According to r2SCAN+U, FeMn$_{2}$F$_{8}$ (I$\bar{4}$2m, no. 121) has a m(Mn) of 3.77 μB and a m(Fe) of -3.97 μB.
At the r2SCAN level, HfZr2Al (P4/mmm) shows an average Bader charge of Hf of 0.05 e, an average Bader charge of Zr of 0.44 e and an average Bader charge of Al of -0.94 e.
According to r2SCAN+U shifted to the HSE06 gap, cavoite (V$_{3}$CaO$_{7}$) has a n$_{a}$(589 nm) of 2.12, an index of refraction along b at a wavelength of 589 nm of 1.93 and a n$_{c}$(589 nm) of 1.88.
At the r2SCAN+rVV10 level, Sc$_{2}$At$_{2}$Cl (C2/m, no. 12) shows a zz component of the Cl electric-field-gradient tensor in its principal axis system of -2.69 ×10²¹ V/m², a Cl quadrupolar asymmetry parameter η$_{Q}$ of 0.44, an absolute value of eQV_zz/h at the chlorine nucleus of 5.31 MHz and a highest-frequency Cl NQR line of 2.74 MHz.
According to r2SCAN, In$_{3}$ZnLa (I4mm, no. 107) has an ε′(633 nm) of -3.8 and an ε$_{2}$ at 633 nm of 29.
At the r2SCAN+rVV10 level, C$_{11}$H$_{8}$FN$_{3}$O (Pc, no. 7) shows a hole eff. mass (b direction) of 1.7 m_0 and a hole mass 3° off the c-axis of 7.8 m_0.
At the r2SCAN level, AlZn$_{2}$Ag$_{5}$Ca$_{2}$ (P4/mbm, no. 127) shows a colour parameter L* of 92, a CIELAB a* (+ red, − green) of -1, a CIELAB b* of 6 and a C* of 6.
According to r2SCAN, La2GeTaN5 (Cmc21) has a Bader volume averaged over La sites of 17.9 Å3, a Bader volume averaged over Ge sites of 9.0 Å3, a Bader volume averaged over Ta sites of 10.4 Å3 and a Bader volume averaged over N sites of 13.9 Å3.